- amorphous mixed oxide of indium, gallium and zinc in the atomic proportions 4:2:3, In atom (bonded to 5 O; to 6 O without the defect; 2.49 Å from the defect) at an O vacancy holding two H (charge 0; as two H on metals; the missing O was bonded to 3 In and 1 Zn; nearest metals Zn at 2.1 Å, In at 2.2 Å, In at 2.3 Å, In at 2.5 Å and Zn at 3.1 Å): DFT (r2SCAN) (remark: such values missed their lab check, which had only other elements; a learned potential made the glass) ¹¹⁵In NQCC (C_Q) 350 MHz, ηQ 0.71